DFT results

According to r²SCAN+rVV10, a free-standing (-111) film of 6 cation layers cut from monoclinic (P21/c) Hf0.5Zr0.5O2 (Hf and Zr in alternate planes, bare, doped with 2 Nd for Hf and 1 O vacancy per 44 Å² cell, dopants in the outermost cation layer) (remark: this method missed its lab check) has a Nd dopant segregation energy from the center of the film (negative favors segregation) of -1.334 eV per Nd.